DFT results

At the r²SCAN level, an interstitial ruthenium atom in monoclinic hafnium(IV) oxide (net spin 2 μB at charge +4 and 1 μB at charge +3) (remark: an unsure charge correction) shows a ΔQ in the one-dimensional configuration coordinate diagram (+4/+3) of 2.18 amu^½ Å and a largest atom displacement on changing charge state, +4/+3 of 0.12 Å.
According to HISS, a rhodium substitutional on silicon in zinc-blende Si₀.₅Ge₀.₅ (an ordered alloy, net spin 0 μB at charge +1 and 1 μB at charge 0) (remark: the same atoms are lower as another defect) has a ΔQ in the one-dimensional configuration coordinate diagram (+1/0) of 2.76 amu^½ Å and a largest atom displacement on changing charge state, +1/0 of 0.13 Å.
At the HSE level, a silicon interstitial in alpha-quartz silicon(IV) oxide (net spin 0 μB at charge +4 and 1 μB at charge +3, in a metastable form at charge +4) (remark: one charge is never the lowest (negative U); an unsure charge correction) shows a ΔQ in the one-dimensional configuration coordinate diagram (+4/+3) of 8.53 amu^½ Å and a largest atom displacement on changing charge state, +4/+3 of 0.69 Å.
At the DD-r²SCAN level, an arsenic substitutional on silicon in β-trisilicon tetranitride [No. 176] (net spin 1 μB at charge 0 and 0 μB at charge -1, in a metastable form at charge 0) (remark: it has rearranged away from the named sites; one charge is never the lowest (negative U)) shows a ΔQ in the one-dimensional configuration coordinate diagram (0/-1) of 1.06 amu^½ Å and a largest atom displacement on changing charge state, 0/-1 of 0.11 Å.